Calculated properties

compound & space group & system & theory & CBM depth below vacuum [eV] \\
\hline
Fr4RbBr5 & Immm & (010) surface, 7.3 Å film & DFT (PBEsol) & 1.58 \\